crystal  symmetry  method  remark  ΔE relative to P63cm [meV per atom]
2H-MnBaO$_{3}$  P6$_{3}$/mmc, hexagonal  LDA+U  not the ground state; doubtful: it includes the strain energy of another functional's geometry  0.880